Compound; Space group; System; Functional; Remark; Result
β-Si3N4; P63/m; Ge on Si's site next to a vacancy of Si, charge -1, spin 1/2, about C1 symmetry, nucleus: Ge with 4 N at 1.80 to 1.87 Å, part of the defect, 3.73 Å from the atom with the most spin; r2SCAN on HSE06 geometries; -; "quadrupole coupling eQVzz/h of ⁷³Ge -41.2 MHz; net spin on the atom (in its Voronoi cell) 0.000 electrons"
α-alumina; -; Ge–vacancy complex (Ge_Al–V_O), charge -2, spin 1/2, about C1 symmetry, nucleus: Ge with 2 O at 2.13 to 2.41 Å and 2 Al at 2.34 to 2.36 Å, part of the defect and with the most spin; DD-PBE0 on HSE06 geometries; the sign means little, as η is near 1; quadrupole coupling eQVzz/h of ⁷³Ge 205 MHz
alpha-quartz germanium dioxide; -; Ge monovacancy, charge -3, spin 1/2, about C1 symmetry, nucleus: Ge with 4 O at 1.73 to 1.77 Å, 1.77 Å from the atom with the most spin; hybrid DFT (HSE06); this charge is never the stable one; "quadrupole coupling eQVzz/h of ⁷³Ge 10.0 MHz; field-gradient asymmetry η 0.83; net spin on the atom (in its Voronoi cell) -0.007 electrons; net s spin on the atom (in its PAW sphere) -0.008 electrons; net p spin on the atom (in its PAW sphere) -0.014 electrons; net d spin on the atom (in its PAW sphere) 0.008 electrons"
m-zirconia; -; Ge-on-Zr substitution, charge -1, spin 1/2, about C1 symmetry, nucleus: Ge with 3 O at 1.84 to 1.87 Å, part of the defect and with the most spin; hybrid DFT (HSE06); this charge is never the stable one; "quadrupole coupling eQVzz/h of ⁷³Ge 31.4 MHz; field-gradient asymmetry η 0.53; net spin on the atom (in its Voronoi cell) 0.491 electrons; net s spin on the atom (in its PAW sphere) 0.298 electrons; net p spin on the atom (in its PAW sphere) 0.142 electrons; net d spin on the atom (in its PAW sphere) -0.001 electrons"
c-indium oxide; -; Ge–N complex (Ge_In–N_O), charge +1, spin 1/2, on the In site with 6 O at a mean 2.18 Å, about C1 symmetry, nucleus: Ge with 5 O at 1.93 to 1.99 Å and 1 N at 1.96 Å, part of the defect, 1.96 Å from the atom with the most spin; PBEsol on HSE06 geometries; this charge is never the stable one; "quadrupole coupling eQVzz/h of ⁷³Ge 29.5 MHz; net spin on the atom (in its Voronoi cell) -0.007 electrons"
wurtzite aluminum nitride; P63mc, no. 186; Ge-on-Al substitution, charge 0, spin 1/2, about Cs symmetry, nucleus: Ge with 4 N at 1.97 to 2.00 Å, part of the defect and with the most spin; r2SCAN on HSE06 geometries; this charge is never the stable one; "quadrupole coupling eQVzz/h of ⁷³Ge 15.9 MHz; net spin on the atom (in its Voronoi cell) 0.270 electrons"
4H-silicon carbide; -; Ge–H complex (Ge_Si–H_i), 4H polytype, charge 0, spin 1/2, on the quasi-cubic site of Si, about Cs symmetry, nucleus: Ge with 4 C at 1.95 to 1.96 Å, part of the defect, 2.5 Å from the atom with the most spin; PBEsol on HSE06 geometries; this charge is never the stable one; "quadrupole coupling eQVzz/h of ⁷³Ge -1.90 MHz; net spin on the atom (in its Voronoi cell) 0.004 electrons"
β-Ga2O3; C2/m; Ge on Ga's site next to a vacancy of Ga, charge 0, spin 1, on the Ga site with 4 O at a mean 1.84 Å and the Ga site with 4 O at a mean 1.84 Å, about C2h symmetry, nucleus: Ge with 6 O at 1.90 to 1.93 Å, part of the defect, 3.72 Å from the atom with the most spin; DD-PBE0 on HSE06 geometries; -; "quadrupole coupling eQVzz/h of ⁷³Ge -14.1 MHz; net spin on the atom (in its Voronoi cell) 0.000 electrons"